{"formula": "Pd4Pt4Fe(1 1 0)", "sg": "I4/mmm, no. 139", "case": "t_film = 17.4 Å", "xc": "PBEsol", "surface energy σ [J m-2]": 2.0}
{"formula": "L12 TiIr3", "sg": "Pm-3m", "case": "(111) surface, 8.9 Å film", "xc": "r2SCAN", "surface energy σ [J m-2]": 2.7}